- V3Se4 (space group C2/m): DFT-HSE06 (remark: not the ground state) magnetic moment 0.29 μB/atom